Simulation summary

LDA gives AlB3N4 [Imm2] a calculated minimum direct band gap of 2.602 eV.